Calculated properties

According to ωB97M-V/C-PCM//B3LYP-D4, HF(aq) + Ga(OH)₂(OGa(OH)₂(H₂O))(H₂O)(aq) → GaF(OH)₂(H₂O)(aq) + Ga(OH)₃(H₂O)(aq) (1 mol dm⁻³ in pure water, undissociated forms, no explicit solvent) (remark: checked against only a few measurements) has a ΔrG(25 °C) of 6.8 kJ/mol. At the PBE0-D3(BJ)/SMD//B3LYP-D4 level, the SiF(NH₂)₂(NHSiH₃) + H₂O reaction yielding SiH₃(NH₂) + SiF(OH)(NH₂)₂ in water (1 mol dm⁻³ in pure water, undissociated forms, no explicit solvent) (remark: checked against only a few measurements) shows a ΔrG(25 °C) of -36.4 kJ/mol.